{"compound": "low quartz (silica)", "system": "C-C pair (CO–CSi), charge -1, spin 1/2, about C1 symmetry, nucleus: O with 1 C at 1.41 Å and 1 Si at 1.62 Å, 2.45 Å from the atom with the most spin", "method": "DFT-HSE06", "remark": "this charge is never the stable one", "net p spin on the atom (in its PAW sphere) [electrons]": 0.017}
{"compound": "monoclinic hafnium oxide", "space_group": "P21/c, no. 14", "system": "substitutional Cr impurity at the Hf site (CrHf), charge +2, spin 1, about C1 symmetry, nucleus: O with 3 Hf at 2.05 to 2.14 Å, 5.23 Å from the atom with the most spin", "method": "DFT-HSE06", "remark": "a lower, rearranged state exists", "net p spin on the atom (in its PAW sphere) [electrons]": 0.079}